compound; symmetry; system; method; electron effective mass [m0]
LaScRh2Te2; P-4m2; -; GGA-PBEsol; 0.44
GeSb4S7; P-3m1; (0001) plane strained biaxially by +1.5%; HSE06 hybrid DFT; 0.22
ordered Ca0.5Ba0.5InCl3; R3; in the CaIn2PbCl6 lattice; r2SCAN meta-GGA; 0.99
ordered Pb3Zn2Se2Te0.5S2.5; Pm; in the Pb6Sn4Se4TeS5 lattice; GGA-PBEsol; 0.26